DFT results

## CdV₂Br₆, neutral bromine vacancy defect (Va(Br)) (next to 1 Cd and 2 V) in a sheet, 27-atom supercell, referenced to the pure elements
r²SCAN+rVV10 results
remark: not the ground state
defect formation energy: 4.01 eV

## TaFeMg₂O₆ (R3)
HISS results
remark: not the ground state
theoretical widest gap near the Fermi level: 4.756 eV
theoretical gap between filled and empty levels: 4.756 eV
largest spin moment on one atom: 4.189 μB

## CsVSe2 (C2/c), (001) surface, 10.6 Å film
LDA results
ionization potential: 3.69 eV

## NaPSe₃ (C2/m)
r2SCAN results
volume: 26.8 Å³ per atom